Simulation summary

Ni(PF3)4 adsorbed on (110)-oriented, Al/Ni-terminated NiAl after prior adsorption of 7.3 CH3 per nm², A = 1.64 nm² / rev-vdW-DF2 (remark: this method missed its lab check on clean surfaces) / adsorption energy E_ads (negative = bound) -0.50 eV / change in adsorption energy relative to the clean surface (positive = weaker binding) -0.06 eV